At the r²SCAN level, cubic CrPb₄ (Im3̄m, no. 229) (remark: not the ground state; without LO-TO splitting) shows a highest-frequency Γ mode without LO–TO splitting of 178 1/cm.
At the rVV10 level, monoclinic Ge₃S₅Se (Cm, no. 8) ((001) in-plane biaxial strain of +3%, no out-of-plane cell relaxation) (remark: without LO-TO splitting) shows a highest-frequency Γ mode without LO–TO splitting of 340 1/cm.
According to CHGNet 0.3.0+D3(BJ) (machine-learned potential), monoclinic CH₄ (C2/c, no. 15) (remark: without LO-TO splitting) has a highest-frequency Γ mode without LO–TO splitting of 2865 1/cm.
At the r²SCAN level, MoAs2 (C2/m) (started as C2) (remark: without LO-TO splitting) shows a highest-frequency Γ mode without LO–TO splitting of 303 1/cm.